With r²SCAN+rVV10, we obtain for ScBi3As4 [Pc] an E_form of -0.38 eV atom⁻¹.